crystal, space group, case, method, remark, result
"aminated monoclinic HfO2(001), with 3.8 bridging NH2 and 3.8 bridging OH per nm²", -, "band of the symmetric N-H stretch of weakly hydrogen-bonded NH2 bonded to two Hf (one mode per cell) at the reacting site after the step N-H* + MoO2Cl2 → N-MoO2Cl* + HCl, 1.1 nm² cell", rev-vdW-DF2, such values missed their lab check in r2SCAN+rVV10; the product may have lower forms, harm. freq. 3347 cm-1
Si52N56H16 model of Si-rich a-SiN:H with 13% hydrogen content, -, "reaction Si-Si + H2 → Si-H + H-Si of one molecule with one Si-Si bond, at one 2.37 Å bond picked as typical, with the attacked Si bonded to 2 N and 2 Si, and the leaving Si to 1 H, 2 N and 1 Si at angles of 100°, 114° and 119° to the bond", PBE0-D3(BJ) on r2SCAN+rVV10 geometries, the glass is a bond-switching model, "computed band gap at Γ of the host cell before the molecule is added 4.08 eV; computed E_g (supercell, Γ, pre-reaction complex) 4.07 eV; computed Γ-point band gap of the product supercell 4.37 eV"
gallium vacancy near the heterointerface of pseudomorphic Al0.25Ga0.75N grown on GaN(0001), -, "Al0.25Ga0.75N side, 4.2 Å from interface 1, adjacent GaN (0001) with Ga polarity, 4 N bonded site", HSE06, one site in one model; this method missed its lab check, "trap energy E_T − E_v in GaN band-edge reference, vertical transition -1 → -2 2.39 eV; reorganisation energy released in charge state -2 after vertical charge transition from -1 0.62 eV; trap energy E_T − E_v in GaN band-edge reference, vertical transition -2 → -1 1.23 eV; reorganisation energy released in charge state -1 after vertical charge transition from -2 0.54 eV; mass-weighted distortion ΔQ (-1/-2) 1.6 amu^½ Å"
1T-hafnium disulfide, "P-3m1, no. 164", Ca substitutional on Hf, r2SCAN+rVV10, -, minimum Ca–S interatomic distance in charge state -2 2.71 Å; displacement of Ca from the lattice site in charge state -2 0.00 Å
diffusion of the pair of substitutional P and a vacancy on Si sites along the coincidence interface of tetragonal MoSi2(110) with N-terminated TiN(111), -, "matched at 4:9 surface cells, rotated by 0.1°, TiN strained by 0.9% and 0.6%", PBEsol, the same calculation in r2SCAN missed its lab check; an idealized interface, E_segr vs the same defect in bulk MoSi2 (<0 = bound) -0.93 eV
non-crystalline In-Zn oxide of metal composition In:Zn = 2:1, -, "O atom (bonded to 4 In; 3.51 Å from the defect) at an O vacancy holding two H (charge +2; as one H on metal and a hydroxyl; the missing O was bonded to 4 In; nearest metals In at 1.9 Å, In at 2.4 Å, In at 2.5 Å, In at 2.9 Å and Zn at 3.5 Å)", r2SCAN, "not checked against measurements; a learned potential made the glass; without the cell's charged background, about 0.2 eV higher per unit of positive charge; with the core hole its sign may differ", initial-state contribution to the O 1s binding energy shift from the average over O atoms in the defect-free film 0.47 eV; change in the atom's initial-state O 1s binding energy on introducing the defect 0.16 eV
non-crystalline In-Zn oxide of metal composition In:Zn = 1:1, -, "In atom (bonded to 6 O; 2.76 Å from the defect) at interstitial H (charge +1; as a hydroxyl; nearest metals Zn at 2.5 Å, Zn at 2.5 Å, Zn at 2.5 Å, In at 2.7 Å and In at 2.8 Å)", HSE06 on r2SCAN geometries, "such values missed their lab check, which had only other elements; a learned potential made the glass; includes a lasting rearrangement of the glass", quadrupole coupling constant C_Q of ¹¹⁵In -111 MHz
"Mg-substituted GaAlAs2 (P-4m2, 3.12% of Ga atoms replaced, dopant density 3.4×10²⁰ cm⁻³)", -, "neutral dopants arranged periodically in an ordered alloy, fixed undoped r2SCAN cell, without spin-orbit interaction", TASK on r2SCAN geometries, the same calculation in HSE06 missed its lab check, "m_opt (pristine host, rigid-band model, equal hole density) 0.464 m0; ħω_p (unscreened, undoped host in the RBA, equal hole density) 1.01 eV"
non-crystalline Ga-Zn oxide of metal composition Ga:Zn = 2:1, -, "Zn atom (bonded to 4 O; 2.33 Å from the defect) at interstitial H (charge -1; as a hydroxyl; nearest metals Zn at 2.3 Å, Ga at 2.4 Å, Ga at 2.5 Å, Zn at 2.6 Å and Ga at 3.3 Å)", r2SCAN, "not checked against measurements; a learned potential made the glass; it may ionize in a larger cell; metals trap two of the electrons; without the cell's charged background, about 0.2 eV higher per unit of positive charge; with the core hole its sign may differ", initial-state contribution to the Zn 1s binding energy shift from the average over Zn atoms in the defect-free film 0.07 eV; change in the atom's initial-state Zn 1s binding energy on introducing the defect -0.34 eV
outward migration of hydrogen at Mo(100), -, "weakest-bound H, 10.1/nm² coverage (8 per cell), rest still adsorbed on the surface, transfer from the most stable site 0–2.15 Å deep up to the most stable surface site, no tunneling correction", BEEF-vdW + harmonic transition-state theory on rescaled rev-vdW-DF2 geometries and vibrations, "not checked against measurements; the saddle leads to a state with another adatom moved; almost no barrier, so only a formal rate", log₁₀(k/s⁻¹) at 200 °C 13.0; log₁₀(k/s⁻¹) at 300 °C 13.1; log₁₀(k/s⁻¹) at 400 °C 13.1
diamond cubic Si, Fd-3m, "B on Si's site next to interstitial Si, net spin 1 μB at charge 0 and 0 μB at charge -1", HISS, one charge is never the lowest (negative U); this method missed its lab check, trap level E_t − E_v (0/-) 1.01 eV; trap depth E_c − E_t (0/-) 0.41 eV
bare GaAs(110) surface, -, "Cl atom (bonded to Zr, and to Ga of the surface; one of 2 alike) of intact adsorbed ZrCl4, adsorbate coverage of 0.74 per nm²", r2SCAN ΔSCF on r2SCAN+rVV10 geometries, not checked against measurements, "Cl 2p3/2 binding energy shift relative to Cl bonded to Zr in gas-phase ZrCl4 -2.15 eV; Cl 2p3/2 CLS in the initial-state approximation, relative to Cl bonded to Zr in isolated ZrCl4 molecules -0.18 eV; final-state component ΔE_final of the Cl 2p3/2 shift from Cl bonded to Zr in ZrCl4 gas -1.97 eV"